According to DFT-r2SCAN, HfZrZn2 (#123) (remark: doubtful) has a free-carrier plasma energy averaged over all directions of 2.243 eV.
At the DFT-PBEsol level, TiRhCu4 (#216) shows a free-carrier plasma energy averaged over all directions of 3.529 eV, a ⟨ρλ⟩ (orientational average) of 11.05 10⁻¹⁶ Ω m², a Poisson's ratio (Voigt–Reuss–Hill average) of 0.333, an isotropic aggregate VP of 5.597 km s⁻¹, a speed of sound (shear waves, polycrystal) of 2.804 km s⁻¹ and a Debye temperature derived from elastic moduli of 405.3 K.
According to DFT-PBEsol, Ba2CuAl2 (#166) has a free-carrier plasma energy averaged over all directions of 3.304 eV, an intraband plasma frequency ωp (E ∥ ab) of 3.724 eV, an intraband plasma energy for polarisation parallel to the c axis of 2.239 eV, a ⟨ρλ⟩ (orientational average) of 18.68 10⁻¹⁶ Ω m², a ρλ figure of merit for basal-plane transport of 15.39 10⁻¹⁶ Ω m² and a bulk resistivity × MFP, c direction of 32.67 10⁻¹⁶ Ω m².
At the SOGGA level, Ca3MgN (Pm-3m) shows a free-carrier plasma energy averaged over all directions of 3.626 eV, a ⟨ρλ⟩ (orientational average) of 15.99 10⁻¹⁶ Ω m², a Poisson's ratio (Voigt–Reuss–Hill average) of 0.224, an isotropic aggregate VP of 6.311 km s⁻¹, a speed of sound (shear waves, polycrystal) of 3.764 km s⁻¹ and a Debye temperature derived from elastic moduli of 428.1 K.
According to DFT-PBEsol, CaPt3Cu2 (#191) (lattice parameters set to BaPt3Cu2 values) has a free-carrier plasma energy averaged over all directions of 3.843 eV, an intraband plasma frequency ωp (E ∥ ab) of 3.726 eV, an intraband plasma energy for polarisation parallel to the c axis of 4.066 eV, a ⟨ρλ⟩ (orientational average) of 15.85 10⁻¹⁶ Ω m², a ρλ figure of merit for basal-plane transport of 15.92 10⁻¹⁶ Ω m² and a bulk resistivity × MFP, c direction of 15.72 10⁻¹⁶ Ω m².
According to DFT-r2SCAN, SrMg2In (#216) has a free-carrier plasma energy averaged over all directions of 5.126 eV and a ⟨ρλ⟩ (orientational average) of 17.45 10⁻¹⁶ Ω m².
According to DFT-PBEsol, Hf2NbC2 (#166) has a free-carrier plasma energy averaged over all directions of 3.781 eV, an intraband plasma frequency ωp (E ∥ ab) of 3.786 eV, an intraband plasma energy for polarisation parallel to the c axis of 3.772 eV, a ⟨ρλ⟩ (orientational average) of 12.70 10⁻¹⁶ Ω m², a ρλ figure of merit for basal-plane transport of 12.00 10⁻¹⁶ Ω m² and a bulk resistivity × MFP, c direction of 14.40 10⁻¹⁶ Ω m².
According to DFT-PBEsol, RuO2 (P42/mnm) (+3.6% shear strain between [110] and [001]) has a free-carrier plasma energy averaged over all directions of 3.626 eV, a ⟨ρλ⟩ (orientational average) of 11.83 10⁻¹⁶ Ω m², an E_strain of 4.786 meV per atom and a τ of 4.156 GPa. In experiments on unstrained RuO2 (P42/mnm), the plasma energy is 5.22 eV (Drude term of Drude-Lorentz fit, bulk).